OFR2 predicts that Sn2Ir2Mg (space group P-3m1) ((11-20) biaxial strain, ε∥ = +1.5%, ε⊥ = 0) has an electronic density of states near the Fermi level (within about 0.2 eV) of 0.402 states/eV per atom, a strain-induced change in total energy of 7.250 meV atom⁻¹ and an average in-plane normal stress (+ tensile, − compressive) of 4.552 GPa. DFT-PBEsol gives ZnN2 (space group C2/m) a formation enthalpy of 0.28 eV atom⁻¹. DFT-r2SCAN predicts that PdIrNb6 (space group I4/mmm) has a volume of 17.1 Å3/atom. DFT-r2SCAN predicts that CaCd3O4 (space group Pmmm) has a lowest Γ-point phonon frequency excluding acoustic modes (imaginary reported as negative) of 102.4 cm^-1. PET-OMAD-S (machine-learned potential) predicts that Al5N2As2Sb (space group R3m) (remark: without LO-TO splitting) has a highest Γ-point phonon frequency of 671 cm^-1. r2SCAN+D3(BJ) gives beta-gold monoselenide a lowest Γ-point phonon frequency excluding acoustic modes (imaginary reported as negative) of 53.49 cm^-1. CHGNet 0.3.0 (machine-learned potential) gives Pt2Nb (space group Immm) (+3% axial strain in the [010] direction) (remark: without LO-TO splitting) a highest Γ-point phonon frequency of 106 cm^-1. DFT-r2SCAN gives Ga3Zr5HfN3 (space group Cm) an electronic density of states near the Fermi level (within about 0.4 eV) of 0.363 states/eV per atom. DFT-PBEsol gives CdCuAgSiSe4 (space group I-4) a polycrystalline shear modulus in the Voigt-Reuss-Hill approximation of 19.97 GPa, an E_Hill of 54.26 GPa, a single-crystal elastic constant C11 of 83.21 GPa, a single-crystal elastic constant C12 of 57.49 GPa and a single-crystal elastic constant C13 of 55.07 GPa. MS-PBEl predicts that Zr3Zn (space group Pmmn) (using the MgZr3 cell parameters) has a theoretical bandgap energy of 0.00 eV. DFT-r2SCAN gives BaCaSnSb2 (space group Cmc21) (on the lattice of BaCaZnSb2) a lowest Γ-point phonon frequency excluding acoustic modes (imaginary reported as negative) of 39.79 cm^-1. DFT-r2SCAN predicts that rutile molybdenum(IV) oxide has an electronic density of states near the Fermi level (within about 0.2 eV) of 0.208 states/eV per atom and a spin polarization near EF of 100 %. DFT-r2SCAN predicts that NbLuSi (space group P4/nmm) (remark: without LO-TO splitting) has a highest Γ-point phonon frequency of 318 cm^-1. DFT-PBEsol gives In2TiZr3C2 (space group P3m1) an intrinsic resistivity at 300 K of 14.4 uOhm cm. DFT-r2SCAN predicts that Al3Cd3Sb2AsSe3 (space group Cm) has an average electron effective mass of 0.12 m0. DFT-HSE06 predicts that Pd2WV (space group Cmmm) has a K0 of 250 GPa.